LAK predicts that Mg10TlGa in C2 (-4.5% biaxial strain in the (001) plane) has a calculated band gap of 0.0 eV.

r²SCAN+D3(BJ) gives Re2Mo2SSe7 in P3m1, no. 156 a calculated band gap of 0.0 eV.

HSE06 predicts that ordered SnSe0.25Te0.75 in P4/mmm, no. 123 ((001) biaxial strain, ε = -1.5%) (remark: doubtful: the step to a band edge, which was taken from another method's bands, may not hold here) has a calculated band gap of 0.0 eV.

PBEsol+D3(BJ) predicts that ordered Mg0.5Zn0.5F2 in Cmmm, no. 65 has a calculated band gap of 4.8 eV.

GW (G0W0@PBE) predicts that GaInO3 in P6_3/mmc, no. 194 has a calculated band gap of 2.5 eV. As measured, GaInO3 (β-Ga2O3 type, C2/m) has a band gap of 3.3 eV (approximate).

vdW-DF gives InGa3Te2Se2 in P3m1 (+2% biaxial strain in the (0001) plane) a calculated band gap of 0.2 eV.

PBEsol predicts that PbSe in P6_3/mmc, no. 194 has a calculated band gap of 1.1 eV. Experiment gives PbSe (cubic, Fm-3m) a band gap of 0.28 eV (direct).

PBE predicts that Al3VO6 in R3, no. 146 ((0001) biaxial strain, ε = -3%) (remark: doubtful: the gap is so narrow that the bands may be crossed or inverted) has a calculated band gap of 0.0 eV.